With r²SCAN, we obtain for Y₃PtAuAgIn₃ (space group P3, no. 143) a lattice constant a of 7.850 Å and a lattice constant c of 3.776 Å. Calculations on Sr₃CaRh₈ (space group Cm, no. 8) with r²SCAN yield a lattice constant a of 9.368 Å, a lattice constant b of 5.408 Å and a lattice constant c of 9.357 Å. With r²SCAN, we obtain for full-Heusler ScNi₂In a lattice constant a of 6.221 Å. With r²SCAN, we obtain for In₅BN₃P₃ (space group P3m1, no. 156) a lattice constant a of 3.680 Å and a lattice constant c of 18.55 Å. Calculations on Ag substituting for Mo in A15 Mo3Al (space group Pm-3n) (1 in 24) with r²SCAN yield a lattice constant a of 4.957 Å, a mean distance from the doped site to its 14 nearest neighbours of 2.911 Å and a change in volume per atom of 0.664 %. With r²SCAN, we obtain for a Cl atom occupying an O lattice site (Cl_O) (next to 1 Ir and 1 W) in NbWIrO₉ (space group P3, no. 143) (sublattice concentration 1/27) a lattice constant a of 5.402 Å, a lattice constant c of 6.693 Å, a mean distance from the doped site to its 2 nearest neighbours of 2.455 Å and a change in volume per atom of 2.464 %. With r²SCAN, we obtain for a Co atom occupying an Ir lattice site (Co_Ir) (9-fold site) in Ir₅Sn₇ (space group I4mm, no. 107) (sublattice concentration 1/15) a lattice constant a of 8.556 Å, a lattice constant c of 6.474 Å, a mean distance from the doped site to its 9 nearest neighbours of 2.708 Å and a change in volume per atom of -0.937 %. Calculations on a Cu atom occupying a Ni lattice site (Cu_Ni) (site 1 of 5) in MoNi₁₄Ga (space group P4/mmm, no. 123) (sublattice concentration 1/28) with r²SCAN yield a lattice constant a of 4.993 Å, a lattice constant c of 7.022 Å, a mean distance from the doped site to its 12 nearest neighbours of 2.490 Å and a change in volume per atom of 0.124 %. Calculations on In2BP3 (space group I-4m2) with r²SCAN yield a lattice constant a of 3.769 Å and a lattice constant c of 17.23 Å. Calculations on InGaAsSb (space group Pmm2, no. 25) with r²SCAN yield a lattice constant a of 4.311 Å, a lattice constant b of 4.334 Å and a lattice constant c of 18.44 Å. Calculations on a Fe atom occupying an Al lattice site (Fe_Al) (site 2 of 2) in D022 NbAl₃ (sublattice concentration 1/27) with r²SCAN yield a lattice constant a of 3.828 Å, a lattice constant c of 8.588 Å, a mean distance from the doped site to its 12 nearest neighbours of 2.781 Å and a change in volume per atom of -0.174 %. With r²SCAN, we obtain for a Se atom occupying a N lattice site (Se_N) in Hf₃AlN (space group Cmcm, no. 63) (sublattice concentration 1/6) a lattice constant a of 3.382 Å, a lattice constant b of 11.40 Å, a lattice constant c of 8.963 Å, a mean distance from the doped site to its 6 nearest neighbours of 2.503 Å and a change in volume per atom of 3.950 %. Calculations on a Pb atom occupying a Na lattice site (Pb_Na) (next to 4 As, 5 Na and 3 Tl) in Na₂TlAs (space group P2₁/m, no. 11) (sublattice concentration 1/24) with r²SCAN yield a lattice constant a of 6.384 Å, a lattice constant b of 4.460 Å, a lattice constant c of 7.913 Å, a mean distance from the doped site to its 12 nearest neighbours of 3.408 Å and a change in volume per atom of 1.318 %. With PBEsol, we obtain for CoPd3Ni3 (space group R3m) a lattice constant a of 2.618 Å, a lattice constant c of 43.89 Å, a density of 10.60 g/cm³, a mean distance to the nearest neighbour of 2.523 Å and a shortest distance between two atoms of 2.425 Å. Calculations on Pd4Ni2Ge2Si (space group Amm2) with r²SCAN yield a lattice constant a of 3.517 Å, a lattice constant b of 10.88 Å, a lattice constant c of 6.409 Å, a density of 9.703 g/cm³, a mean distance to the nearest neighbour of 2.411 Å and a shortest distance between two atoms of 2.339 Å. Calculations on Ti₂AgAl₃ (space group C2/m, no. 12) with r²SCAN yield a lattice constant a of 3.955 Å, a lattice constant b of 12.42 Å and a lattice constant c of 3.920 Å. With r²SCAN, we obtain for Ta substituting for Zr in MgZrF6 (space group Fm-3m) (1 in 4) a lattice constant a of 7.963 Å, a mean distance from the doped site to its 6 nearest neighbours of 1.985 Å and a change in volume per atom of -0.627 %. Calculations on SrCa₃Cu₄ (space group P3m1, no. 156) with r²SCAN yield a lattice constant a of 4.188 Å, a lattice constant c of 14.53 Å, a density of 3.477 g/cm³, a mean distance to the nearest neighbour of 2.743 Å and a shortest distance between two atoms of 2.418 Å. With r²SCAN+D3(BJ), we obtain for a S atom occupying an I lattice site (S_I) in CaI₂ (space group R-3m, no. 166) (sublattice concentration 1/24) a lattice constant a of 4.477 Å, a lattice constant c of 21.00 Å, a mean distance from the doped site to its 3 nearest neighbours of 2.782 Å and a change in volume per atom of -0.574 %. Calculations on BeP₂ (space group C2/c, no. 15) with r²SCAN yield a lattice constant a of 10.04 Å, a lattice constant b of 10.04 Å and a lattice constant c of 7.924 Å. With r²SCAN, we obtain for WCo₂Pt (space group I-4m2, no. 119) a lattice constant a of 3.708 Å and a lattice constant c of 7.576 Å. Calculations on a Ta atom occupying a Sc lattice site (Ta_Sc) in Sc₄IrZn₃ (space group P4/mmm, no. 123) (sublattice concentration 1/16) with r²SCAN yield a lattice constant a of 4.641 Å, a lattice constant c of 6.588 Å, a mean distance from the doped site to its 14 nearest neighbours of 2.994 Å and a change in volume per atom of -0.712 %. Calculations on Bi substituting for Se in Hf3S4SeTe (space group Cm) (1 in 4) with r²SCAN+D3(BJ) yield a lattice constant a of 19.23 Å, a lattice constant b of 3.687 Å, a lattice constant c of 6.302 Å, a mean distance from the doped site to its 3 nearest neighbours of 3.021 Å and a change in volume per atom of 0.827 %. With r²SCAN, we obtain for a Ti atom occupying a vanadium lattice site (Ti_V) in L12 VRh₃ (doped with 25% titanium) a lattice constant a of 3.785 Å, a mean distance from the doped site to its 12 nearest neighbours of 2.697 Å and a change in volume per atom of 0.904 %. With PBEsol, we obtain for an I atom occupying a Te lattice site (I_Te) (site 2 of 3) in Mg₂ZnTe₃ (space group Cc, no. 9) (doped with 4.17% iodine) a lattice constant a of 7.733 Å, a lattice constant b of 13.47 Å, a lattice constant c of 7.744 Å, a mean distance from the doped site to its 4 nearest neighbours of 2.969 Å and a change in volume per atom of 0.857 %. Calculations on a Cu atom occupying an Ag lattice site (Cu_Ag) in Mg₃Ag₂Ga₉ (space group C2/m, no. 12) (sublattice concentration 1/4) with r²SCAN yield a lattice constant a of 12.78 Å, a lattice constant b of 9.673 Å, a lattice constant c of 4.241 Å, a mean distance from the doped site to its 11 nearest neighbours of 2.780 Å and a change in volume per atom of -1.740 %. Calculations on a F atom occupying an O lattice site (F_O) (next to 2 Sn) in Ba₃ScSn₂O₉ (space group P-3m1, no. 164) (sublattice concentration 1/18) with r²SCAN yield a lattice constant a of 5.867 Å, a lattice constant c of 7.201 Å, a mean distance from the doped site to its 2 nearest neighbours of 2.271 Å and a change in volume per atom of 0.344 %. With r²SCAN, we obtain for Hg₄ZnSe₂Te₃ (space group Imm2, no. 44) a lattice constant a of 4.464 Å, a lattice constant b of 4.489 Å, a lattice constant c of 31.50 Å, a density of 7.411 g/cm³, a mean distance to the nearest neighbour of 2.711 Å and a shortest distance between two atoms of 2.542 Å. With r²SCAN, we obtain for Sc₆O₅ (space group C2/m, no. 12) a lattice constant a of 5.473 Å, a lattice constant b of 9.443 Å, a lattice constant c of 5.462 Å, a density of 4.368 g/cm³, a mean distance to the nearest neighbour of 2.204 Å and a β of the conventional cell of 109.6 °. Calculations on Cs₂MnZnF₆ (space group Fm-3m, no. 225) with r²SCAN yield a lattice constant a of 8.535 Å. With r²SCAN, we obtain for Nb₄AlC₃ MAX phase a lattice constant a of 3.142 Å and a lattice constant c of 24.27 Å. Experimentally, Nb4AlC3 (P63/mmc) has a = 3.13, c = 24.12 Å. Calculations on BaAuZnIn (space group R3m, no. 160) with r²SCAN yield a lattice constant a of 4.603 Å, a lattice constant c of 18.21 Å, a density of 7.669 g/cm³, a mean distance to the nearest neighbour of 2.949 Å and a shortest distance between two atoms of 2.658 Å.